Simulation summary

With r2SCAN+rVV10, we obtain for yttrium- and hydrogen-doped tetragonal HfO2 (space group P42/nmc) with Y on 6.25% of the cation sites and H on 3.12% of the anion sites (zero external stress, random alloy modelled by one Hf30Y2O62H2 SQS) a mean Born effective charge on Y atoms of 3.91 e, a mean Born effective charge on Hf atoms of 5.25 e, a mean Born effective charge on O atoms of -2.64 e and a mean Born effective charge on H atoms of -0.95 e.